Simulation summary

| formula | space group | system | method | remark | polycrystalline longitudinal elastic wave velocity v<sub>l</sub> [km/s] | transverse wave speed c<sub>T</sub> in a polycrystalline solid [km/s] | Debye characteristic temperature from elastic data [K] |
|---|---|---|---|---|---|---|---|
| TiRhCoZn | F-43m, cubic | - | SevenNet-0 (machine-learned potential) | - | 5.035 | 1.923 | 273.3 |
| Ir<sub>7</sub>Sb | Fm-3m, cubic | - | PET-OMat-S (machine-learned potential) | - | 5.001 | 2.765 | 370.8 |
| Ga4As3Bi | P-43m | - | DFT (LDA) | - | 4.290 | 2.395 | 274.3 |
| Nb12As3P | Fm-3 | - | PET-MAD-S 1.6 (machine-learned potential) | - | 5.537 | 3.140 | 406.6 |
| CoPd4In | Cmmm | - | DFT-r2SCAN | - | 4.564 | 2.142 | 290.0 |
| Cu<sub>4</sub>N | Pm-3m, cubic | on the lattice of Co4N | MACE-MPA-0 (machine-learned potential) | - | 6.446 | 3.053 | 473.6 |
| Rh<sub>7</sub>Tl | Fm-3m, cubic | - | PET-OMat-S (machine-learned potential) | - | 5.255 | 2.836 | 382.4 |
| Sr<sub>3</sub>SnS | Pm-3m, cubic | - | DFT (LDA) | - | 4.291 | 2.540 | 259.7 |
| MoIr3Co2 | C2/m | - | DFT-PBEsol | - | 5.663 | 3.170 | 445.6 |
| Hf3Sn | Pm-3n | on the lattice of Nb3Sn | PET-MAD-S 1.6 (machine-learned potential) | - | 4.213 | 2.100 | 263.9 |
| Sc3Hf2TaCo6 | Cmmm | on the lattice of Sc3Hf2TaIr6 | DFT-PBEsol | - | 3.922 | 2.079 | 271.9 |
| Yb<sub>3</sub>PbC | Pm-3m, cubic | - | SevenNet-0 (machine-learned potential) | doubtful: the cell is unstable against strain in DFT | 2.632 | 1.529 | 172.5 |